Diffusion of interstitial He in tetragonal Ru2Al3 (I4/mmm, No. 139) (highest saddle point for diffusion in the (001) plane, He coordinated by 2 Al) was studied in r²SCAN (remark: rough, from a coarse k-mesh), where its relaxation volume equals 8.6 Å3.
S on As's site next to interstitial H in zinc-blende GaAs (F-43m) (in its lowest form at each charge) was studied in DD-r2SCAN (remark: the pair may not be bound), where its relaxation volume at charge +2, Fermi level at the top of the valence band equals 12.5 Å3, its ΔV_rel (q = +2, E_F = E_C) equals 48.8 Å3, its minimum dE_f/dε over defect orientations for biaxial tensile strain in the (001) plane, q = +2, E_F at the VBM equals -71 meV/%, its maximum dE_f/dε over defect orientations for biaxial tensile strain in the (001) plane, q = +2, E_F at the VBM equals -65 meV/%, its rate of change of the formation energy with uniaxial-stress tensile strain along [110], q = +2, Fermi energy at the valence band edge, lowest value over orientations equals -48 meV/% and its max. dE_f/dε over orientations (uniaxial stress ∥ [110], tensile ε > 0, q = +2, E_F = E_VBM) equals -17 meV/%.
S on N's site next to Zn on Ga's site in wurtzite GaN (P63mc) (in its lowest form at each charge) was studied in r²SCAN (remark: not checked against measurements), where its Ω_rel at q = 0 equals 13.1 Å3, its formation energy sensitivity to equibiaxial tensile strain in the (001) plane for the defect with charge 0, ∂E_form/∂ε equals -234 meV/%, its lowest slope of formation energy vs. tensile strain among defect orientations, uniaxial stress along [100], charge 0 equals -84 meV/% and its rate of change of the formation energy with uniaxial-stress tensile strain along [100], q = 0, highest value over orientations equals -77 meV/%.
La on Hf's site next to W on Hf's site in monoclinic HfO2 (P21/c) (in its lowest form at each charge) was studied in DD-r2SCAN (remark: not checked against measurements), where its Ω_rel at q = 0 equals 8.5 Å3.
Within DD-r2SCAN, the complex formed by La substituting for Al and La substituting for Al (La_Al–La_Al) in alpha-Al2O3 (lowest-energy structure taken separately for each charge) (remark: not checked against measurements) is found to have an Ω_rel at q = 0 of 35.1 Å3, a formation energy sensitivity to equibiaxial tensile strain in the (001) plane for the defect with charge 0, ∂E_form/∂ε of -1297 meV/%, a lowest slope of formation energy vs. tensile strain among defect orientations, uniaxial stress along [100], charge 0 of -484 meV/% and a rate of change of the formation energy with uniaxial-stress tensile strain along [100], q = 0, highest value over orientations of -442 meV/%.
Within r²SCAN, the complex formed by Si substituting for B and Mg substituting for B (Si_B–Mg_B) in zinc blende BN (lowest-energy structure taken separately for each charge) (remark: not checked against measurements) is found to have an Ω_rel at q = 0 of 16.8 Å3, a minimum dE_f/dε over defect orientations for biaxial tensile strain in the (001) plane, charge state 0 of -655 meV/%, a biaxial strain coefficient of the defect formation energy ((001) plane, tensile positive), highest value over all orientations, charge state 0 of -621 meV/%, a lowest slope of formation energy vs. tensile strain among defect orientations, uniaxial stress along [110], charge 0 of -349 meV/% and a rate of change of the formation energy with uniaxial-stress tensile strain along [110], q = 0, highest value over orientations of -299 meV/%.
Within PBEsol, interstitial Cl (Cl_i) in zircon (ZrSiO4) (minimum-energy geometry along the jump path) (remark: a rival form or path lies close; not checked against measurements) is found to have a relaxation volume at charge +1, Fermi level at the top of the valence band of 11.0 Å3 and a ΔV_rel (q = +1, E_F = E_C) of 15.1 Å3.
Sc substituting for Ga (Sc_Ga) in GaSb (lowest-energy structure taken separately for each charge) was studied in DD-r2SCAN (remark: not checked against measurements), where its Ω_rel at q = 0 equals 15.5 Å3, its formation energy sensitivity to equibiaxial tensile strain in the (001) plane for the defect with charge 0, ∂E_form/∂ε equals -61 meV/% and its strain coefficient of the formation energy for uniaxial stress along [110], tension positive, charge state q = 0 equals -30 meV/%.
Within HSE06, Mg on Si's site next to Sn on Si's site in alpha-quartz SiO2 (P3221) (in its lowest form at each charge) (remark: not checked against measurements) is found to have a relaxation volume at charge -2, Fermi level at the top of the valence band of 27.4 Å3, a ΔV_rel (q = -2, E_F = E_C) of -6.3 Å3, a biaxial strain coefficient of the formation energy ((001) plane, tensile strain positive) in charge state -2, Fermi energy at the valence-band maximum of -130 meV/%, a rate of change of the formation energy with uniaxial-stress tensile strain along [100], q = -2, Fermi energy at the valence band edge, lowest value over orientations of -94 meV/% and a max. dE_f/dε over orientations (uniaxial stress ∥ [100], tensile ε > 0, q = -2, E_F = E_VBM) of -43 meV/%.
A silicon–carbon divacancy (Va_Si–Va_C) in 4H-SiC (lowest-energy structure taken separately for each charge) was studied in DD-r2SCAN (remark: the spin is unsure; not checked against measurements), where its relaxation volume at charge +1, Fermi level at the top of the valence band equals 0.6 Å3, its ΔV_rel (q = +1, E_F = E_C) equals 1.1 Å3, its biaxial strain coefficient of the formation energy ((001) plane, tensile strain positive) in charge state +1, Fermi energy at the valence-band maximum equals 34 meV/%, its rate of change of the formation energy with uniaxial-stress tensile strain along [100], q = +1, Fermi energy at the valence band edge, lowest value over orientations equals -4 meV/% and its max. dE_f/dε over orientations (uniaxial stress ∥ [100], tensile ε > 0, q = +1, E_F = E_VBM) equals 23 meV/%.
The complex formed by Zn substituting for Al and Mg substituting for Al (Zn_Al–Mg_Al) in AlN (lowest-energy structure taken separately for each charge) was studied in r²SCAN (remark: the spin is unsure; not checked against measurements), where its relaxation volume at charge +1, Fermi level at the top of the valence band equals 8.4 Å3, its ΔV_rel (q = +1, E_F = E_C) equals 15.1 Å3, its biaxial strain coefficient of the formation energy ((001) plane, tensile strain positive) in charge state +1, Fermi energy at the valence-band maximum equals -135 meV/%, its rate of change of the formation energy with uniaxial-stress tensile strain along [100], q = +1, Fermi energy at the valence band edge, lowest value over orientations equals -54 meV/% and its max. dE_f/dε over orientations (uniaxial stress ∥ [100], tensile ε > 0, q = +1, E_F = E_VBM) equals -35 meV/%.
The complex formed by B substituting for Si and Al substituting for Si (B_Si–Al_Si) in zircon-type HfSiO4 (lowest-energy structure taken separately for each charge) was studied in DD-r2SCAN (remark: the pair may not be bound; not checked against measurements), where its relaxation volume at charge -2, Fermi level at the top of the valence band equals -0.7 Å3, its ΔV_rel (q = -2, E_F = E_C) equals -8.4 Å3, its biaxial strain coefficient of the formation energy ((001) plane, tensile strain positive) in charge state -2, Fermi energy at the valence-band maximum equals 44 meV/%, its rate of change of the formation energy with uniaxial-stress tensile strain along [100], q = -2, Fermi energy at the valence band edge, lowest value over orientations equals 20 meV/% and its max. dE_f/dε over orientations (uniaxial stress ∥ [100], tensile ε > 0, q = -2, E_F = E_VBM) equals 22 meV/%.